Relaxed structures from a DFT study of VN (Fm-3m); in shear on (111) along [11-2]

They can include metastable forms, forms that only their symmetry keeps from distorting, and reference structures, such as a clean host or a free molecule. Many lattices were held, and may come from another functional.

The crystal (VN), relaxed in r2SCAN with its shear strain held at 1.4% and its other strains free:
{"group": "C2/m", "cell": {"a": 5.001, "b": 2.894, "c": 2.92, "beta": 125.39}, "sites": [["N", "2d", 0, 0.5, 0.5], ["V", "2a", 0, 0, 0]]}

The crystal (VN), relaxed in r2SCAN with its shear strain held at 3.5% and its other strains free:
{"group": "C2/m", "cell": {"a": 4.978, "b": 2.884, "c": 2.955, "beta": 125.65}, "sites": [["N", "2d", 0, 0.5, 0.5], ["V", "2a", 0, 0, 0]]}

The crystal (VN), relaxed in r2SCAN with its shear strain held at 7% and its other strains free:
{"group": "C2/m", "cell": {"a": 4.956, "b": 2.862, "c": 3.02, "beta": 126.22}, "sites": [["N", "2d", 0, 0.5, 0.5], ["V", "2a", 0, 0, 0]]}

The crystal (VN), relaxed in r2SCAN with its shear strain held at 10.5% and its other strains free:
{"group": "C2/m", "cell": {"a": 4.967, "b": 2.824, "c": 3.098, "beta": 127.08}, "sites": [["N", "2d", 0, 0.5, 0.5], ["V", "2a", 0, 0, 0]]}

The crystal (VN), relaxed in r2SCAN with its shear strain held at 14% and its other strains free:
{"group": "C2/m", "cell": {"a": 4.999, "b": 2.778, "c": 3.182, "beta": 128.14}, "sites": [["N", "2d", 0, 0.5, 0.5], ["V", "2a", 0, 0, 0]]}

The crystal (VN), relaxed in r2SCAN with its shear strain held at 17.5% and its other strains free:
{"group": "C2/m", "cell": {"a": 5.019, "b": 2.75, "c": 3.26, "beta": 129.1}, "sites": [["N", "2d", 0, 0.5, 0.5], ["V", "2a", 0, 0, 0]]}

The crystal (VN), relaxed in r2SCAN with its shear strain held at 21% and its other strains free:
{"group": "C2/m", "cell": {"a": 5.042, "b": 2.73, "c": 3.338, "beta": 130.06}, "sites": [["N", "2d", 0, 0.5, 0.5], ["V", "2a", 0, 0, 0]]}

The crystal (VN), relaxed in r2SCAN with its shear strain held at 24.5% and its other strains free:
{"group": "C2/m", "cell": {"a": 5.07, "b": 2.717, "c": 3.416, "beta": 131.07}, "sites": [["N", "2d", 0, 0.5, 0.5], ["V", "2a", 0, 0, 0]]}

The crystal (VN), relaxed in r2SCAN with its shear strain held at 28% and its other strains free:
{"group": "C2/m", "cell": {"a": 5.106, "b": 2.709, "c": 3.496, "beta": 132.11}, "sites": [["N", "2d", 0, 0.5, 0.5], ["V", "2a", 0, 0, 0]]}

The crystal (VN), relaxed in r2SCAN with its shear strain held at 31.5% and its other strains free:
{"group": "C2/m", "cell": {"a": 5.158, "b": 2.702, "c": 3.58, "beta": 133.23}, "sites": [["N", "2d", 0, 0.5, 0.5], ["V", "2a", 0, 0, 0]]}

The crystal (VN), relaxed in r2SCAN with its shear strain held at 35% and its other strains free:
{"group": "C2/m", "cell": {"a": 5.215, "b": 2.702, "c": 3.665, "beta": 134.36}, "sites": [["N", "2d", 0, 0.5, 0.5], ["V", "2a", 0, 0, 0]]}

The crystal (VN), relaxed in r2SCAN with its shear strain held at 38.5% and its other strains free:
{"group": "C2/m", "cell": {"a": 5.263, "b": 2.7, "c": 3.706, "beta": 134.5}, "sites": [["N", "2c", 0, 0, 0.5], ["V", "2a", 0, 0, 0]]}

The crystal (VN), relaxed in r2SCAN with its shear strain held at 42% and its other strains free:
{"group": "C2/m", "cell": {"a": 5.28, "b": 2.704, "c": 3.683, "beta": 133.3}, "sites": [["N", "2c", 0, 0, 0.5], ["V", "2a", 0, 0, 0]]}

The crystal (VN), relaxed in r2SCAN with its shear strain held at 45.5% and its other strains free:
{"group": "C2/m", "cell": {"a": 5.296, "b": 2.709, "c": 3.664, "beta": 132.05}, "sites": [["N", "2c", 0, 0, 0.5], ["V", "2a", 0, 0, 0]]}

The crystal (VN), relaxed in r2SCAN with its shear strain held at 52.5% and its other strains free:
{"group": "C2/m", "cell": {"a": 5.307, "b": 2.726, "c": 3.634, "beta": 129.17}, "sites": [["N", "2c", 0, 0, 0.5], ["V", "2a", 0, 0, 0]]}

The crystal (VN), relaxed in r2SCAN with its shear strain held at 56% and its other strains free:
{"group": "C2/m", "cell": {"a": 5.297, "b": 2.736, "c": 3.624, "beta": 127.5}, "sites": [["N", "2c", 0, 0, 0.5], ["V", "2a", 0, 0, 0]]}

The crystal (VN), relaxed in r2SCAN with its shear strain held at 59.5% and its other strains free:
{"group": "C2/m", "cell": {"a": 5.274, "b": 2.746, "c": 3.617, "beta": 125.65}, "sites": [["N", "2c", 0, 0, 0.5], ["V", "2a", 0, 0, 0]]}

The crystal (VN), relaxed in r2SCAN with its shear strain held at 49% and its other strains free:
{"group": "C2/m", "cell": {"a": 5.302, "b": 2.717, "c": 3.646, "beta": 130.65}, "sites": [["N", "2c", 0, 0, 0.5], ["V", "2a", 0, 0, 0]]}

The crystal (VN), relaxed in PBEsol with its shear strain held at 1.4% and its other strains free:
{"group": "C2/m", "cell": {"a": 4.97, "b": 2.874, "c": 2.902, "beta": 125.37}, "sites": [["N", "2d", 0, 0.5, 0.5], ["V", "2a", 0, 0, 0]]}

The crystal (VN), relaxed in PBEsol with its shear strain held at 3.5% and its other strains free:
{"group": "C2/m", "cell": {"a": 4.947, "b": 2.862, "c": 2.937, "beta": 125.59}, "sites": [["N", "2d", 0, 0.5, 0.5], ["V", "2a", 0, 0, 0]]}

The crystal (VN), relaxed in PBEsol with its shear strain held at 7% and its other strains free:
{"group": "C2/m", "cell": {"a": 4.925, "b": 2.838, "c": 3.002, "beta": 126.13}, "sites": [["N", "2d", 0, 0.5, 0.5], ["V", "2a", 0, 0, 0]]}

The crystal (VN), relaxed in PBEsol with its shear strain held at 10.5% and its other strains free:
{"group": "C2/m", "cell": {"a": 4.928, "b": 2.801, "c": 3.078, "beta": 126.86}, "sites": [["N", "2d", 0, 0.5, 0.5], ["V", "2a", 0, 0, 0]]}

The crystal (VN), relaxed in PBEsol with its shear strain held at 14% and its other strains free:
{"group": "C2/m", "cell": {"a": 4.954, "b": 2.757, "c": 3.16, "beta": 127.87}, "sites": [["N", "2d", 0, 0.5, 0.5], ["V", "2a", 0, 0, 0]]}

The crystal (VN), relaxed in PBEsol with its shear strain held at 17.5% and its other strains free:
{"group": "C2/m", "cell": {"a": 4.978, "b": 2.725, "c": 3.24, "beta": 128.87}, "sites": [["N", "2d", 0, 0.5, 0.5], ["V", "2a", 0, 0, 0]]}

The crystal (VN), relaxed in PBEsol with its shear strain held at 21% and its other strains free:
{"group": "C2/m", "cell": {"a": 5.002, "b": 2.704, "c": 3.318, "beta": 129.85}, "sites": [["N", "2d", 0, 0.5, 0.5], ["V", "2a", 0, 0, 0]]}

The crystal (VN), relaxed in PBEsol with its shear strain held at 24.5% and its other strains free:
{"group": "C2/m", "cell": {"a": 5.033, "b": 2.688, "c": 3.397, "beta": 130.9}, "sites": [["N", "2d", 0, 0.5, 0.5], ["V", "2a", 0, 0, 0]]}

The crystal (VN), relaxed in PBEsol with its shear strain held at 28% and its other strains free:
{"group": "C2/m", "cell": {"a": 5.075, "b": 2.678, "c": 3.478, "beta": 132.0}, "sites": [["N", "2d", 0, 0.5, 0.5], ["V", "2a", 0, 0, 0]]}

The crystal (VN), relaxed in PBEsol with its shear strain held at 31.5% and its other strains free:
{"group": "C2/m", "cell": {"a": 5.127, "b": 2.672, "c": 3.561, "beta": 133.14}, "sites": [["N", "2d", 0, 0.5, 0.5], ["V", "2a", 0, 0, 0]]}

The crystal (VN), relaxed in PBEsol with its shear strain held at 35% and its other strains free:
{"group": "C2/m", "cell": {"a": 5.19, "b": 2.668, "c": 3.648, "beta": 134.3}, "sites": [["N", "2d", 0, 0.5, 0.5], ["V", "2a", 0, 0, 0]]}

The crystal (VN), relaxed in PBEsol with its shear strain held at 38.5% and its other strains free:
{"group": "C2/m", "cell": {"a": 5.239, "b": 2.667, "c": 3.69, "beta": 134.52}, "sites": [["N", "2c", 0, 0, 0.5], ["V", "2a", 0, 0, 0]]}

The crystal (VN), relaxed in PBEsol with its shear strain held at 42% and its other strains free:
{"group": "C2/m", "cell": {"a": 5.254, "b": 2.669, "c": 3.669, "beta": 133.28}, "sites": [["N", "2c", 0, 0, 0.5], ["V", "2a", 0, 0, 0]]}

The crystal (VN), relaxed in PBEsol with its shear strain held at 45.5% and its other strains free:
{"group": "C2/m", "cell": {"a": 5.266, "b": 2.675, "c": 3.65, "beta": 131.97}, "sites": [["N", "2c", 0, 0, 0.5], ["V", "2a", 0, 0, 0]]}

The crystal (VN), relaxed in PBEsol with its shear strain held at 52.5% and its other strains free:
{"group": "C2/m", "cell": {"a": 5.274, "b": 2.687, "c": 3.623, "beta": 129.03}, "sites": [["N", "2c", 0, 0, 0.5], ["V", "2a", 0, 0, 0]]}

The crystal (VN), relaxed in PBEsol with its shear strain held at 56% and its other strains free:
{"group": "C2/m", "cell": {"a": 5.258, "b": 2.696, "c": 3.613, "beta": 127.27}, "sites": [["N", "2c", 0, 0, 0.5], ["V", "2a", 0, 0, 0]]}

The crystal (VN), relaxed in PBEsol with its shear strain held at 59.5% and its other strains free:
{"group": "C2/m", "cell": {"a": 5.215, "b": 2.708, "c": 3.608, "beta": 125.15}, "sites": [["N", "2c", 0, 0, 0.5], ["V", "2a", 0, 0, 0]]}

The crystal (VN), relaxed in PBEsol with its shear strain held at 49% and its other strains free:
{"group": "C2/m", "cell": {"a": 5.272, "b": 2.679, "c": 3.635, "beta": 130.53}, "sites": [["N", "2c", 0, 0, 0.5], ["V", "2a", 0, 0, 0]]}

The crystal (VN), relaxed in RPBE with its shear strain held at 1.4% and its other strains free:
{"group": "C2/m", "cell": {"a": 5.052, "b": 2.923, "c": 2.95, "beta": 125.39}, "sites": [["N", "2d", 0, 0.5, 0.5], ["V", "2a", 0, 0, 0]]}

The crystal (VN), relaxed in RPBE with its shear strain held at 3.5% and its other strains free:
{"group": "C2/m", "cell": {"a": 5.029, "b": 2.914, "c": 2.985, "beta": 125.65}, "sites": [["N", "2d", 0, 0.5, 0.5], ["V", "2a", 0, 0, 0]]}

The crystal (VN), relaxed in RPBE with its shear strain held at 7% and its other strains free:
{"group": "C2/m", "cell": {"a": 5.006, "b": 2.893, "c": 3.05, "beta": 126.22}, "sites": [["N", "2d", 0, 0.5, 0.5], ["V", "2a", 0, 0, 0]]}

The crystal (VN), relaxed in RPBE with its shear strain held at 10.5% and its other strains free:
{"group": "C2/m", "cell": {"a": 5.009, "b": 2.86, "c": 3.126, "beta": 127.0}, "sites": [["N", "2d", 0, 0.5, 0.5], ["V", "2a", 0, 0, 0]]}

The crystal (VN), relaxed in RPBE with its shear strain held at 14% and its other strains free:
{"group": "C2/m", "cell": {"a": 5.035, "b": 2.819, "c": 3.209, "beta": 128.01}, "sites": [["N", "2d", 0, 0.5, 0.5], ["V", "2a", 0, 0, 0]]}

The crystal (VN), relaxed in RPBE with its shear strain held at 17.5% and its other strains free:
{"group": "C2/m", "cell": {"a": 5.059, "b": 2.789, "c": 3.289, "beta": 129.01}, "sites": [["N", "2d", 0, 0.5, 0.5], ["V", "2a", 0, 0, 0]]}

The crystal (VN), relaxed in RPBE with its shear strain held at 21% and its other strains free:
{"group": "C2/m", "cell": {"a": 5.083, "b": 2.769, "c": 3.368, "beta": 129.99}, "sites": [["N", "2d", 0, 0.5, 0.5], ["V", "2a", 0, 0, 0]]}

The crystal (VN), relaxed in RPBE with its shear strain held at 24.5% and its other strains free:
{"group": "C2/m", "cell": {"a": 5.114, "b": 2.756, "c": 3.448, "beta": 131.03}, "sites": [["N", "2d", 0, 0.5, 0.5], ["V", "2a", 0, 0, 0]]}

The crystal (VN), relaxed in RPBE with its shear strain held at 28% and its other strains free:
{"group": "C2/m", "cell": {"a": 5.156, "b": 2.748, "c": 3.531, "beta": 132.11}, "sites": [["N", "2d", 0, 0.5, 0.5], ["V", "2a", 0, 0, 0]]}

The crystal (VN), relaxed in RPBE with its shear strain held at 31.5% and its other strains free:
{"group": "C2/m", "cell": {"a": 5.208, "b": 2.743, "c": 3.616, "beta": 133.22}, "sites": [["N", "2d", 0, 0.5, 0.5], ["V", "2a", 0, 0, 0]]}

The crystal (VN), relaxed in RPBE with its shear strain held at 35% and its other strains free:
{"group": "C2/m", "cell": {"a": 5.269, "b": 2.742, "c": 3.703, "beta": 134.35}, "sites": [["N", "2d", 0, 0.5, 0.5], ["V", "2a", 0, 0, 0]]}

The crystal (VN), relaxed in RPBE with its shear strain held at 38.5% and its other strains free:
{"group": "C2/m", "cell": {"a": 5.317, "b": 2.742, "c": 3.744, "beta": 134.51}, "sites": [["N", "2c", 0, 0, 0.5], ["V", "2a", 0, 0, 0]]}

The crystal (VN), relaxed in RPBE with its shear strain held at 42% and its other strains free:
{"group": "C2/m", "cell": {"a": 5.337, "b": 2.746, "c": 3.722, "beta": 133.33}, "sites": [["N", "2c", 0, 0, 0.5], ["V", "2a", 0, 0, 0]]}

The crystal (VN), relaxed in RPBE with its shear strain held at 45.5% and its other strains free:
{"group": "C2/m", "cell": {"a": 5.355, "b": 2.751, "c": 3.703, "beta": 132.08}, "sites": [["N", "2c", 0, 0, 0.5], ["V", "2a", 0, 0, 0]]}

The crystal (VN), relaxed in RPBE with its shear strain held at 52.5% and its other strains free:
{"group": "C2/m", "cell": {"a": 5.376, "b": 2.767, "c": 3.675, "beta": 129.31}, "sites": [["N", "2c", 0, 0, 0.5], ["V", "2a", 0, 0, 0]]}

The crystal (VN), relaxed in RPBE with its shear strain held at 56% and its other strains free:
{"group": "C2/m", "cell": {"a": 5.373, "b": 2.778, "c": 3.664, "beta": 127.74}, "sites": [["N", "2c", 0, 0, 0.5], ["V", "2a", 0, 0, 0]]}

The crystal (VN), relaxed in RPBE with its shear strain held at 49% and its other strains free:
{"group": "C2/m", "cell": {"a": 5.366, "b": 2.759, "c": 3.687, "beta": 130.72}, "sites": [["N", "2c", 0, 0, 0.5], ["V", "2a", 0, 0, 0]]}
